First-principles data

formula; symmetry; case; theory; remark; result
triclinic SbBr3; P-1, no. 2; at p = 2 GPa; rVV10; -; "maximum first-shell Br–neighbour separation r_max 2.848 Å; volume change -9.427 %"
orthorhombic ordered FrMnBr0.5Cl2.5; Amm2, no. 38; under uniaxial strain of +0.8% in the [100] direction; hybrid DFT (HSE06); not the ground state; maximum first-shell Br–neighbour separation r_max 2.723 Å
monoclinic ordered AlSCl0.5Br0.5; Cm, no. 8; ε_biax = +1.2% in the (010) plane; HSE06+D3; -; "maximum first-shell Br–neighbour separation r_max 2.242 Å; lattice strain Δd/d_0 of the (010) planes -0.143 %"